Computed values

4H-carborundum (space group P6₃mc), carbon–fluorine defect pair (C_Si–F_C), hexagonal Si site plus cubic (k) C site, M(q = +1) = 0 μ_B, M(q = 0) = 1 μ_B by hybrid DFT (HSE06) (remark: may be a broken-symmetry spin state; such energies were too low in their lab check) -> vertical emission energy if radiative (electron capture at charge +1) 0.42 eV, vertical photoionization energy (electron release from charge 0) 1.80 eV, vertical emission energy if radiative (hole capture at charge 0) 1.34 eV, vertical photoionization energy (hole release from charge +1) 2.72 eV
anatase TiO₂ (I41/amd) with Si/(Si+Ti) = 6.25% (1.8×10²¹ cm⁻³), neutral dopants arranged periodically, fixed undoped r2SCAN cell, without spin-orbit interaction by TASK on r2SCAN geometries (remark: not checked against measurements) -> number of free carriers per dopant in the host's bands 0.00
amorphous InGaZnO₄ with 6.9 OH/nm², band of the rock of SiH3 bonded to O (mixed with the skeletal bend at SiH3 bonded to O; 2 modes per cell) at the reacting site after the step O-H* + SiH3(NiPr2) → O-SiH3* + HNiPr2, cell area 1.2 nm² by DFT (PBEsol) (remark: such values missed their lab check in r2SCAN+rVV10; one small patch, and a learned potential made the glass; the product may have lower forms) -> harmonic wavenumber (intensity-weighted mean) 694 cm-1
NaCl-type AlN with calcium substituting for 6.25% of the cations and charge-balancing vacancies at 2.08% of the nitrogen positions, stress-free, Al₄₅Ca₃N₄₇ SQS supercell, one configuration by r2SCAN+rVV10 (remark: not checked against measurements) -> lattice constant a 4.101 Å
wurtzite ZnO (space group P63mc), Mo on Zn's site, net spin 1 μB at charge +3 and 2 μB at charge +2 by HISS (remark: such barriers missed their lab check, and real ones can be far lower) -> classical capture barrier from the configuration-coordinate curves (electron capture at charge +3) 0.20 eV, Marcus capture barrier (electron capture at charge +3) 0.22 eV, classical capture barrier from the configuration-coordinate curves (hole capture at charge +2) 0.01 eV, Marcus capture barrier (hole capture at charge +2) 0.01 eV
MgO (space group Fm-3m), vacancy of O next to interstitial H, charge +1, atom: Mg with 5 O at 2.02 to 2.08 Å, 2.2 Å from the defect by HSE06 ΔSCF on r2SCAN geometries (remark: such values missed their lab check, which had only other elements; the H fills the vacancy; the frozen core may make Mg's shifts 10 to 20% too large) -> core-level Mg 2p binding-energy shift (relative to the perfect crystal) 0.59 eV
cubic BN (F-43m) containing 5.3×10²¹ cm⁻³ substitutional Be on B sites (6.25% site fraction), neutral dopants arranged periodically, fixed undoped r2SCAN cell, without spin-orbit interaction by HSE06 on r2SCAN geometries (remark: not checked against measurements) -> band velocity relative to the undoped band's (corrected for the array's band folding, at the Fermi surface) 0.98, spectral weight kept by the unfolded band (at the Fermi surface) 84 %, share of the band on Be (at the Fermi surface) 4.0 %, share of the band on the replaced atom before doping (at the Fermi surface) 1.1 %
transition state of the gas-phase protolysis Pt(MeCp)(CH3)2I + HI → Pt(MeCp)(CH3)I2 + CH4, step 2 of 2 along the singlet reaction coordinate by ωB97X-D3(BJ) -> magnitude of the imaginary frequency 73 cm-1, Pt-H distance (additional bond between the two reactants) 1.99 Å, Pt-H Mayer bond order (additional bond between the two reactants) 0.19, total Hirshfeld charge on the first reactant's atoms 0.62 e
unimolecular decomposition of Zr(GeH₃)Cl₃(g) to Zr(GeH₃)Cl₂(g) and Cl(g) by CCSD(T)//ωB97X-D3(BJ) (remark: not checked against measurements) -> bond dissociation energy at 0 K 5.11 eV
OsSi (osmium monosilicide) (space group Pm3̄m), isolated 1.91 nm thick (100) slab, 13 atomic layers, Si-terminated on both sides, T = 300 K, transport along [011] by RPBE on rescaled r2SCAN geometries (remark: not checked against measurements; functionals differ widely on its moments) -> ballistic conductance per width 14.6 G₀/nm, ballistic conductance per cross-sectional area 0.586 ×10¹⁵ S/m², ratio to the bulk's ballistic conductance per area 1.22, ratio to the bulk's conductivity (at the same constant relaxation time) 0.763
cassiterite (tin(IV) oxide), tin-site yttrium, charge +1, spin 1, about C2v symmetry, nucleus: Sn with 6 O at 2.06 to 2.07 Å, 3.7 Å from the atom with the most spin, mean of 2 alike by hybrid DFT (HSE06) (remark: the isotropic part lacks core polarization) -> principal ¹¹⁹Sn hyperfine value (smallest in size) 5.69 MHz, principal ¹¹⁹Sn hyperfine value (middle in size) 6.32 MHz, principal ¹¹⁹Sn hyperfine value (largest in size) 6.49 MHz
interstitial O near the a-Al₂O₃/a-In₃GaZn₂O₈ interface, in a-In₃GaZn₂O₈, 2.8 Å from interface 1, bonded to 1 In, 1 O and 1 Zn for q = +2, to 1 Al, 2 In and 1 Zn for q = -2 by hybrid DFT (HSE06) (remark: one site in one model; not converged with the cell's size; this method missed its lab check) -> effective correlation energy U (charge +1) 1.32 eV